Simulation summary

Crystal; Space group; Method; Principal refractive index at 589 nm (51° from b); Index of refraction at 589 nm along a principal axis tilted 37° from a; Principal refractive index at 589 nm (39° from b)
C28H32N2Si2; P-1; r²SCAN+rVV10 shifted to the HSE06 gap; 1.60; 1.79; 2.39